First-principles data

Task: estimate the r2SCAN with half a core hole result for an O atom (neighbours Ga at 1.92 Å (which has 4 O), Zn at 1.99 Å (4 O), Zn at 2.00 Å (4 O), Zn at 2.01 Å (4 O)) in a-GaZnO (Ga:Zn = 1:2) (defect-free, quenched sample 7, 1 eV broadening, energy scale calibrated to ZnO's measured peak) (remark: such values missed their lab check; a learned potential made the glass).
Answer: E$_{peak}$ (O K-edge XAS, peak 5 of 5) 546.1 eV